Simulation summary

- InGaAl2N4(100) in I-4, tetragonal, 9.2 Å film: HSE06@PBE computed band gap 1.37 eV